At the r²SCAN+rVV10 level, C12H15NO2 (space group P21) shows a V/N of 8.1 Å³/atom. At the DFT-r2SCAN level, tetragonal Ta4Nb5W (space group P4/mmm) shows a hyperbolic bandwidth of 0.00 eV and an average imaginary part of the interband relative permittivity (800–2500 nm) of 12. At the DFT-r2SCAN level, tetragonal Ta4WRu (space group P4/mmm) shows a K0 of 245 GPa. At the DFT-r2SCAN level, cubic Cu2TiGa (space group F-43m) shows a bare conduction-electron plasma energy Ep of 4.38 eV, a position of the lowest plasmon resonance of 14.74 eV, an opaque-surface solar absorptance α_sol of 51 %, a light transmittance τv of a 10 nm layer of 36 % and an average imaginary part of the interband relative permittivity (800–2500 nm) of 20. According to DFT-r2SCAN, tetragonal Ta3MoMn2 (space group P4/mmm) has a Mo-site Vzz of 3.77 ×10²¹ V/m², a ηQ(Mo) of 0.00, a magnitude of e²qQ/h at the Mo site of 2.01 MHz, a highest nuclear quadrupole resonance frequency of molybdenum of 0.602 MHz, a Mn-site Vzz of -1.74 ×10²¹ V/m² and a ηQ(Mn) of 0.00. At the DFT-r2SCAN level, Sc5ON4 (space group Immm) shows a V/N of 11.3 Å³/atom. At the DFT-r2SCAN level, Pd2CuAu4 (space group C2/m) shows an elastic tensor component C44 of 47.2 GPa, an elastic tensor component C55 of 32.4 GPa, an elastic tensor component C66 of 53.4 GPa, an elastic tensor component C15 of -17.2 GPa, an elastic tensor component C25 of 1.4 GPa and an elastic tensor component C35 of 17.4 GPa. According to r²SCAN+rVV10, orthorhombic CsBi3Se5 (space group Pnma) has a me*[001] of 0.11 mₑ and an electron effective mass along the b axis of 0.29 mₑ. According to DFT-r2SCAN, orthorhombic SrCdGe (space group Pnma) has an E_form of -0.56 eV per atom. According to DFT-r2SCAN, TaNi4Ga3 (space group R-3m) has a volume-specific absorption cross-section σ_abs/V of a small sphere in H₂O (400–700 nm) of 12 μm²/μm³ and a volume-specific absorption cross-section σ_abs/V of a small sphere in H₂O (700–1350 nm) of 6.2 μm²/μm³. At the DFT-r2SCAN level, cubic RhIrZnSi (space group F-43m) shows a density of states at the Fermi level of 0.40 per eV per atom. At the r²SCAN+rVV10 level, Cs2MnSiS4 (space group Fddd) shows a Curie–Weiss temperature of -44 K. According to DFT-r2SCAN, monoclinic La7Pt5 (space group C2/m) has an electronic density of states N(EF) with SO coupling of 0.73 per eV per atom and an E_coh with spin-orbit coupling of 5.44 eV per atom. According to DFT-r2SCAN, monoclinic BaAuScS3 (space group P21/m) has an energy above the convex hull of 102 meV atom⁻¹, a cohesive energy of 4.76 eV per atom, a density of 5.67 g/cc and a DFT+SOC formation energy of -1.704 eV per atom. At the DFT-r2SCAN level, orthorhombic La6InGa2 (space group Immm) shows a number of electrons in occupied 5d states per La atom of 2.1, a centre of gravity of the occupied La 5d states with respect to the Fermi energy of -1.15 eV, a number of electrons in occupied 4f states per La atom of 0.1, a centre of gravity of the occupied La 4f states with respect to the Fermi energy of -0.76 eV, a number of electrons in occupied 5s states per In atom of 1.2 and a centre of gravity of the occupied In 5s states with respect to the Fermi energy of -5.24 eV. At the DFT-r2SCAN level, orthorhombic Eu2Ta2O7 (space group Cmcm) shows a density of states at the Fermi level of 0.44 per eV per atom. At the r²SCAN+U level, rhombohedral Ca5Mn8O13 (space group R3m) shows a hole eff. mass (ab plane) of 2.2 mₑ. At the DFT-HSE06 level, LiSmCu2P2 (space group P-3m1) (remark: 4f levels left out) shows a theoretical electronic band gap of 0.00 eV. According to DFT-r2SCAN, orthorhombic Ba3Pd4As4 (space group Pmmm) has a 450 nm reflectance of 36 %, a 550 nm reflectance of 36 %, a 633 nm reflectance of 35 % and a 650 nm reflectance of 35 %. According to DFT-r2SCAN, triclinic Bi2Pd3RhO8 (space group P-1) has a Re(ε) at 633 nm of 9.0 and an imaginary part of the dielectric function at 633 nm of 4.7. At the DFT-r2SCAN level, orthorhombic AgGa6Al3 (space group Cmc21) shows a mean net atomic charge of Ag from Bader analysis of -0.56 e, a mean net atomic charge of Ga from Bader analysis of -0.39 e and a mean net atomic charge of Al from Bader analysis of 0.97 e. According to DFT-r2SCAN, cubic Cr2Ir (space group Fd-3m) has a net spin moment of 0.00 μB per atom. At the DFT-r2SCAN level, orthorhombic MgNiIn4 (space group Cmcm) shows a 450 nm reflectance of 71 %, a 550 nm reflectance of 73 %, a 633 nm reflectance of 73 % and a 650 nm reflectance of 72 %. According to r²SCAN+U, monoclinic NaTl2UCl6 (space group C2/m) has a saturation magnetization of 0.11 T.